DFT results

formula & symmetry & functional & mean electronic permittivity \\
\hline
In7AlSb8 & #216 & r2SCAN+rVV10 and r2SCAN & 14.40 \\